Simulation summary

| Formula | Symmetry | System | Method | Maximum distance from Co to its first-shell neighbors [angstrom] | out-of-plane strain normal to (010) [%] |
|---|---|---|---|---|---|
| Mo$_{2}$CoS$_{4}$ | C2/m | +1% biaxial strain in the (010) plane | DFT (PBE) | 2.340 | -0.585 |